Compound  Space group  Method  Remark  Formation enthalpy [eV atom⁻¹]
WMoGe2Si2  P4/mmm  DFT-PBEsol  -  -0.32
TiCu2Ga  Fm-3m, No. 225  DFT (LDA)  -  -0.29
Mg4TlAg3  Im-3m, No. 229  DFT-PBEsol  -  -0.18
CuZnSTe  R3m  WC  doubtful: it includes the strain energy of another functional's geometry  -0.24